DFT results

Calculations on the reaction SiCl* → Cl* + Si* on Si-terminated tetragonal WSi2(112) precovered with 12.1 O per nm² (slab cell with a surface area of 1.24 nm²) with rev-vdW-DF2 (remark: the barrier may be far too high, as the path may not begin at the reactant's lowest pose; the saddle has no imaginary mode on a rigid slab; the surface itself rearranges; the layer rearranges into a higher form than its reference, and a lower one may exist; may include a further rebuilding of the surface) yield a length of the breaking Si-Cl bond in the transition state of 2.21 angstrom, a total net Bader charge of the adsorbed species in the TS geometry of -0.14 e and a zero-point energy contribution to the forward activation barrier of -0.01 eV.